First-principles data

At the MACE-MPA-0 (machine-learned potential) level, hexagonal PbZnSSe (P63mc) shows an atomic volume of 29.2 Å^3/atom.
At the SevenNet-l3i5 (machine-learned potential) level, orthorhombic Ta6MoW4Fe (Imm2) (remark: without LO-TO splitting) shows a highest optical phonon frequency at Γ of 190 cm⁻¹.
At the r²SCAN+rVV10 level, MnTaSe3 (P21/m) (at 4 GPa) (remark: doubtful: this method may have relaxed the cell to another structure than the given one) shows an atomic volume of 19.5 Å^3/atom.
According to PET-MAD-S 1.6 (machine-learned potential), tetragonal Rh4AuMg3 (I4/mmm) has an atomic volume of 14.9 Å^3/atom.
According to DFT-LDA, monoclinic C3H3BrN2O3 (P21/m) (-1% biaxial strain in the (001) plane) (remark: doubtful) has a hole effective mass mh* harmonically averaged over directions of 2.813 m_e.
According to r²SCAN+rVV10, trigonal ordered PbWS1.5Se2.5 (P3m1) has an E_form of -0.15 eV/atom.
According to GGA-PBEsol, hexagonal TiMo2TaS8 (P-6m2) has an electronic DOS in a window of about ±0.4 eV centered on the Fermi energy of 0.305 states/eV per atom.
According to HSE, monoclinic MgCdHg4S6 (Cm) has a minimum first-shell distance around S of 2.456 Å and a distance from sulfur to the furthest atom in its first coordination sphere of 2.576 Å.
According to GGA-PBEsol, Nb4VC4 (I4/m) has an E_form of -0.64 eV/atom.
According to TM, TiMnGaC (P-6m2) has a net magnetic moment μ of 0.33 μB per atom.
At the r²SCAN+D4 level, monoclinic C5H5FAtN (P21/m) shows a calculated min. direct gap of 2.051 eV.
According to HSE, trigonal InBPSb (P3m1) (-1.2% uniaxial strain along [1-100]) has a calculated electronic band gap of 0.69 eV.
At the r²SCAN level, Y5ScNi2Zn4 (C2/m) (+2% biaxial strain in the (001) plane) shows an electronic DOS in a window of about ±0.4 eV centered on the Fermi energy of 0.649 states/eV per atom, an E_strain of 6.682 meV/atom and a mean in-plane normal stress in the tension-positive convention of 2.578 GPa.
According to HSE, monoclinic MnAu8Cu2 (C2/m) (+1.5% biaxial strain in the (100) plane, other dimensions held) has an electronic DOS in a window of about ±0.4 eV centered on the Fermi energy of 0.245 states/eV per atom, a degree of spin polarisation around EF of -1.91 % and a highest spin magnetic moment among all atomic sites of 4.523 Bohr magnetons.
At the r²SCAN level, monoclinic PdPt2AsTe (P21/m) (on the lattice of PdNi2AsTe) shows a calculated electronic band gap of 0.00 eV.
According to r²SCAN, monoclinic Ni3Ag7 (C2/m) has an avg. NN distance at the Ag site (12 neighbors) of 2.787 Å.
According to HSE, CrB (Cmcm) (+4.5% shear strain between [001] and [010]) has an electronic DOS in a window of about ±0.2 eV centered on the Fermi energy of 0.414 states/eV per atom, an average vF of 4.951 10⁵ m/s, an E_strain of 12.41 meV/atom and a shear stress component of 11.06 GPa.
At the PET-OMAD-S+D3(BJ) (machine-learned potential) level, scheelite-type LuVO4 (I41/a) (-0.8% biaxial strain in the (001) plane) shows an E_strain of 1.351 meV/atom and a mean in-plane normal stress in the tension-positive convention of -2.597 GPa.
According to DFT-LDA, trigonal Ge2Bi2S5 (P-3m1) (+2.4% biaxial strain in the (0001) plane) has an atomic volume of 22.4 Å^3/atom.
According to HSEsol, monoclinic LuAgTeSe (P2/m) has a calculated min. direct gap of 1.456 eV.
At the MACE-MPA-0 (machine-learned potential) level, orthorhombic MgCd2SSe2 (Imm2) shows a bulk modulus of 44 GPa.
According to DFT-LDA, tetragonal Cs2ScI5 (P4/mmm) (+1.5% uniaxial strain along [001]) (remark: doubtful) has a me* of 3.00 m_e.
At the r²SCAN+D3(BJ) level, hexagonal NbO2 (P-6m2) shows a density ρ of 5.652 g cm⁻³, a mean nearest-neighbour distance of 2.069 Å, a cell parameter a of 2.959 Å, a c-axis length of 19.35 Å and an avg. NN distance at the O site (3 neighbors) of 2.069 Å. Experiment gives NbO2 (I41/a) a density of 5.9 g/cm³ (single crystal, 293 K).
According to GGA-PBEsol, Mn2Ag5Ga (Pbam) (remark: not the ground state) has an atomic volume of 16.0 Å^3/atom.